formula	symmetry	case	theory	remark	result
Cr-doped tetragonal (P42/nmc) HfO2 with Cr on 12.5% of cation sites and compensating vacancies on 3.12% of O sites	-	stress-free, one quasi-random Hf28Cr4O62 cell	DFT-PBEsol	not checked against measurements; the tetragonal cell is distorted, and is tetragonal only on average	calculated electronic band gap (counting any defect levels) 0.44 eV
Cu_6 on clean RuO2(110)	-	lowest form found, unreacted with the surface	r2SCAN+rVV10	this method missed its lab check; the slab's magnetism may be an artefact	−E_form per atom of the adsorbed cluster, relative to isolated adatoms (positive = stable) 0.81 eV; energy required to detach a single atom from the cluster onto the bare surface as an isolated adatom 0.67 eV
zinc-blende gallium monoarsenide	F-43m	Tc incorporated on the Ga sublattice, in its lowest form at each charge	DFT-r2SCAN	-	relaxation volume in charge state +1 with the Fermi level at the valence band maximum 1.0 Å3; ΔV_rel (q = +1, E_F = E_C) 18.7 Å3; rate of change of the formation energy with equibiaxial tensile strain in (001), charge +1, Fermi level at the top of the valence band -5 meV/%; strain derivative of the defect formation energy under uniaxial tension along [110], charge state +1, Fermi level at the VBM -2 meV/%
silicon(IV) oxide	P4_2/mnm	cleavage on the (001) plane, rutile-type structure, cut between atomic planes 1.33 Å apart, with Si and O outermost on both sides	DFT-r2SCAN	on a k-mesh that may miss the band edges	calculated bandgap at a rigid opening displacement of 0.15 Å 6.18 eV; calculated bandgap at a rigid opening displacement of 0.3 Å 5.61 eV; calculated bandgap at a rigid opening displacement of 0.45 Å 4.89 eV; calculated bandgap at a rigid opening displacement of 0.6 Å 4.16 eV; calculated bandgap at a rigid opening displacement of 0.8 Å 3.29 eV; calculated bandgap at a rigid opening displacement of 1.05 Å 2.42 eV
A-type lanthanum sesquioxide	-	Al incorporated on the La sublattice next to the O vacancy, charge +1, spin 1/2, on the O site with 6 La at a mean 2.73 Å, about Cs symmetry, nucleus: La with 7 O at 2.38 to 2.70 Å, 6.15 Å from the atom with the most spin	DD-PBE0 on HSE06 geometries	-	local spin population from Voronoi analysis 0.001 electrons
pristine TiN(100)	-	one impact of a neutral 5 eV F atom, incident along the normal, on a line that passes 1.08 Å from N at the top and 1.12 Å from Ti 0.2 Å below the top, slab at 0 K, at the moment of the greatest force on the projectile	r2SCAN molecular dynamics	one trajectory, not a mean	force on the incident particle 26.8 eV/Å; internuclear distance between the projectile and the closest Ti atom 1.43 angstrom; instantaneous penetration depth of the projectile from the topmost host atom (negative above it) -0.88 angstrom
clean copper (110) surface	-	ordered monolayer of the phosphonic acid C6H7O3P (R-PO(OH)2 → RPO3H* + ½ H2, R = phenyl)	rev-vdW-DF2	this kind of calculation missed its lab check; at one density or more, a proton has passed between the heads, so the equation gives their average form	surface density that minimises the energy per adsorbed molecule (3.19, 3.72 and 4.46 compared) 3.72 molecules/nm²
homogeneous gas reaction in which TiH(CH3)Cl2 and SiH4 swap ligands to yield TiH2(CH3)Cl and SiH3Cl	-	-	ωB97X-D3(BJ)	-	Ti–H internuclear separation for the new bond in the first-listed product 1.69 angstrom; Mayer bond order of the new Ti-H bond in the first product 0.97; Hirshfeld charge of Ti in the first product 0.51 e; Si–Cl internuclear separation for the new bond in the second-listed product 2.05 angstrom; Mayer bond order of the new Si-Cl bond in the second product 1.13; Hirshfeld atomic charge of Si in the second reaction product 0.34 e
polar orthorhombic Hf0.5Zr0.5O2 with Ti substituting for 12.5% of the cations	-	clamped to the polar phase's (111) plane at 0% biaxial strain, in its own lowest orientation, one quasi-random Hf14Zr14Ti4O64 cell	DFT (LDA)	not checked against measurements	shortest edge length of the pseudo-cubic unit cell 4.950 angstrom; intermediate axis length of the pseudocubic unit cell 4.983 angstrom; maximum pseudocubic lattice parameter 5.174 angstrom
clausthalite (lead monoselenide)	-	Na interstitial defect	DFT-HSE06	a lower state may be missing; this method missed its lab check	most positive stable charge 1 e; lower end of the stable charge-state range 0.00 e
amorphous In-Ga-Zn oxide (In:Ga:Zn = 2:1:1)	-	O atom (of a hydroxyl; neighbours In at 2.12 Å (which has 6 O), In at 2.12 Å (6 O); H at 0.966 Å; 0.97 Å from the defect) at interstitial H (charge +1; as a hydroxyl; nearest metals In at 2.5 Å, In at 2.5 Å, Ga at 2.5 Å, Ga at 2.5 Å and In at 2.9 Å)	LAK with a full core hole on r2SCAN geometries	such values missed their lab check; a learned potential made the glass	chemical shift of the O K absorption edge onset vs. the same atom with the defect absent 1.85 eV; O K-edge XAS spectral centroid relative to that of the same atom in the absence of the defect 0.57 eV
O_i point defect near the interface of a-HfO2 on a-Al2O3	-	0.1 Å into the amorphous Al2O3 from interface 2, bonded to 1 Al + 2 Hf + 1 O at charge 0, bonded to 1 Al + 2 Hf at charge -2, Fermi level at the VBM of amorphous HfO2, against O2 molecules	HISS	one site in one model; not checked against measurements	E_f (q = -2) 5.20 eV